First-principles data

tungsten molybdenum vanadium sulfide (WMo2VS8) (P-6m2), neutral O interstitial (O_i), 36-atom simulation cell, with respect to the elemental phases
functional: r²SCAN+rVV10
E_form: 1.0 eV

ordered YAs0.75Sb0.25 (Cmmm), neutral As vacancy (V_As) (site 1 of 2), 32-atom simulation cell, with respect to the elemental phases
functional: r²SCAN+SOC
remark: doubtful: it includes the strain energy of another functional's geometry
E_form: 4.0 eV

Ir7Zn intermetallic (Fm-3m), neutral Zn-on-Ir antisite defect (Zn_Ir) (next to 12 Ir), iridium-rich, 32 atoms/cell
functional: HSE06
remark: doubtful: it includes the strain energy of another functional's geometry
E_form: 1.1 eV

mercury zinc telluride (HgZn2Te3) (Cm), neutral Zn vacancy (V_Zn), 30-atom simulation cell, with respect to the elemental phases
functional: HSE06
remark: doubtful: it includes the strain energy of another functional's geometry
E_form: 3.0 eV

ordered AlAs0.4Sb0.6 (R3m), neutral As-on-Sb antisite defect (As_Sb) (site 2 of 3), 40-atom simulation cell, with respect to the elemental phases
functional: HSE06
remark: doubtful: it includes the strain energy of another functional's geometry
E_form: -0.7 eV

Ag4CuIn intermetallic (P3m1), neutral In vacancy (V_In), 24-atom simulation cell, with respect to the elemental phases
functional: HSE06
remark: doubtful: it includes the strain energy of another functional's geometry
E_form: -0.4 eV

MgZr3C2 (P63/mmc), neutral Zr interstitial, 36-atom cell, from the pure elements
functional: r²SCAN+D3(BJ)
E_form: 0.5 eV

hafnium osmium phosphide (HfOsP) (P31m), neutral Os vacancy (V_Os), 27-atom simulation cell, with respect to the elemental phases
functional: PBEsol
E_form: 1.0 eV

Hf2TaAu intermetallic (P4/mmm), neutral Au-on-Ta antisite defect (Au_Ta), 32-atom simulation cell, with respect to the elemental phases
functional: r²SCAN+rVV10+SOC
remark: doubtful: it includes the strain energy of another functional's geometry
E_form: -0.7 eV

Ti2PtNiGe2 (Pm), neutral Pt vacancy (site 2 of 4), 48-atom cell, from the pure elements
functional: PBEsol
E_form: 2.8 eV

Rh2PdZn3 intermetallic (P4/mmm), neutral Zn vacancy (V_Zn) (8-fold site), 24-atom simulation cell, with respect to the elemental phases
functional: HSE06
remark: doubtful: it includes the strain energy of another functional's geometry
E_form: 3.3 eV

MgZr3N (Pmmm), neutral N vacancy, 30-atom cell, from the pure elements
functional: HSE06
remark: doubtful: it includes the strain energy of another functional's geometry
E_form: 4.4 eV

Hf2ZrRhAu2Al3 (Amm2), neutral Hf-on-Al antisite defect (Hf_Al) (site 2 of 2), 36-atom simulation cell, with respect to the elemental phases
functional: r²SCAN+SOC
remark: doubtful: it includes the strain energy of another functional's geometry
E_form: 1.3 eV

InGa3P3Sb (Pmm2), neutral Sb-on-In antisite defect (Sb_In), 32-atom simulation cell, with respect to the elemental phases
functional: TM
remark: doubtful: it includes the strain energy of another functional's geometry
E_form: 1.2 eV

Ta2W4Mo intermetallic (Cm), neutral Ta-on-W antisite defect (Ta_W) (site 1 of 4), 28-atom simulation cell, with respect to the elemental phases
functional: MACE-MPA-0 (machine-learned potential)
E_form: -0.1 eV

BaMg2AgGa (I4mm), neutral Ga-on-Ag antisite, 25-atom cell, from the pure elements
functional: HSE06
remark: doubtful: it includes the strain energy of another functional's geometry
E_form: -0.5 eV

Pt7Al intermetallic (Fm-3m), neutral Pt vacancy (V_Pt) (next to 2 Al and 10 Pt), aluminum-rich, 32 atoms/cell
functional: SOGGA
E_form: 1.0 eV

hafnium zirconium nickel antimonide (Hf2ZrNi4Sb4) (I-42m), neutral interstitial Sb (Sb_i), 33-atom simulation cell, with respect to the elemental phases
functional: MACE-MPA-0 (machine-learned potential)
E_form: 0.6 eV

Ca2MgPd3Sb4 (P-4m2), neutral Ca interstitial, 30-atom cell, from the pure elements
functional: PBEsol
E_form: 0.8 eV

rubidium sodium platinum arsenide (RbNaPtAs2) (C2/c), neutral Li interstitial (Li_i), 30-atom simulation cell, with respect to the elemental phases
functional: LDA
remark: doubtful: it includes the strain energy of another functional's geometry
E_form: 0.3 eV

tantalum niobium carbide (Ta2NbC3) (P-3m1), neutral C vacancy (V_C) (site 3 of 3), 48-atom simulation cell, with respect to the elemental phases
functional: SG4
remark: doubtful: it includes the strain energy of another functional's geometry
E_form: 0.6 eV

Y4ScSe7 (Cm), neutral Sc-on-Y antisite (site 2 of 4), 36-atom cell, from the pure elements
functional: r2SCAN
E_form: 0.6 eV

lanthanum platinum aluminum germanide (La2Pt4AlGe3) (P-4m2), neutral Pt-on-Ge antisite defect (Pt_Ge) (4-fold site), 30-atom simulation cell, with respect to the elemental phases
functional: r²SCAN+SOC
remark: doubtful: it includes the strain energy of another functional's geometry
E_form: 0.9 eV

barium cadmium arsenide (Ba2Cd2As3) (C2/m), neutral As vacancy (V_As) (8-fold site), 42-atom simulation cell, with respect to the elemental phases
functional: HSE06
remark: doubtful: it includes the strain energy of another functional's geometry
E_form: 1.9 eV